NaLiO<sub>2</sub> (space group Cm) was studied in r2SCAN meta-GGA (remark: doubtful: the cell and its end members may not have kept one structure), where its alloy formation enthalpy from the C2/m parent compounds LiO and NaO equals -4.575 meV per atom.